formula; space group; theory; computed minimum direct band gap [eV]
ZrTa2O6(O2); F222; HSE06 hybrid DFT; 3.85
RhVO4 (rhodium orthovanadate); I4_1md, tetragonal; HSE06 hybrid DFT; 1.38